Calculated properties

1. C5H12N2O [C2/c]: r2SCAN+rVV10 field gradient Vzz (O) -13.7 ×10²¹ V/m², field gradient's asymmetry (O) 0.54, quadrupole coupling size (O) 8.49 MHz, highest NQR line (O) 2.42 MHz, field gradient Vzz (N) -10.8 ×10²¹ V/m², field gradient's asymmetry (N) 0.03
2. CaBa2O2Cl2 [I4/mmm]: DFT (r2SCAN) field gradient Vzz (Cl) 0.34 ×10²¹ V/m², field gradient's asymmetry (Cl) 0.00, quadrupole coupling size (Cl) 0.668 MHz, highest NQR line (Cl) 0.334 MHz
3. Ru3Ta [P-6m2]: DFT (r2SCAN) field gradient Vzz (Ta) -10.9 ×10²¹ V/m², field gradient's asymmetry (Ta) 0.00, quadrupole coupling size (Ta) 833 MHz, highest NQR line (Ta) 179 MHz
4. Pa3Li4NaSe8 [R-3m]: DFT (r2SCAN) field gradient Vzz (Na) 0.12 ×10²¹ V/m², field gradient's asymmetry (Na) 0.00, quadrupole coupling size (Na) 0.314 MHz, highest NQR line (Na) 0.157 MHz